Calculated properties

Calculations on the band of the Si-O stretch of OH bonded to Si (mixed with the motion of the slab's own bonds; the lower in wavenumber of 2 such; 4 modes per cell) at the reacting site before the step O-H* + SiMe3(NEt2) → O-SiMe2(NEt2)* + CH4 on amorphous SiO2 surface model (OH coverage = 4.1 nm⁻²) (1.5 nm² per periodic cell) with rev-vdW-DF2 (remark: not checked against measurements; one small patch, and a learned potential made the glass) yield an integrated IR absorption intensity per cell, polarised along the surface normal of 250 km/mol.